Computed values

compound & system & theory & remark & lower limit of log10 of the uptake-rate ratio Ru(0001)/SiOCH at 150 °C & lower limit of log10 of the uptake-rate ratio Ru(0001)/SiOCH at 250 °C & lower limit of log10 of the uptake-rate ratio Ru(0001)/SiOCH at 350 °C & log10(uptake rate on Ru(0001) / uptake rate on SiOCH) at 150 °C, upper limit & log10(uptake rate on Ru(0001) / uptake rate on SiOCH) at 250 °C, upper limit & log10(uptake rate on Ru(0001) / uptake rate on SiOCH) at 350 °C, upper limit \\
\hline
bare Ru(0001) versus methylated amorphous SiO2 (a model of SiOCH), with 2.8 Si-CH3 and 1.4 OH per nm² & initial uptake of tricarbonyl(1,3-cyclohexadiene)ruthenium with no inhibitor, precursor at 10 Pa & transition-state theory on optB88-vdW//r2SCAN+rVV10 (no better than guessing on published processes) & r2SCAN+rVV10 missed its lab check on sticking probabilities; first steps on ideal surfaces, not a film's selectivity; one patch of a glass that a learned potential made; the limits are for a further step that takes 1 s or no time; the slab may have a lower form; this approach missed its lab check on selectivity; uptake on Ru(0001) may be too high & 11.7 & 10.7 & 10.0 & 13.3 & 12.6 & 11.4 \\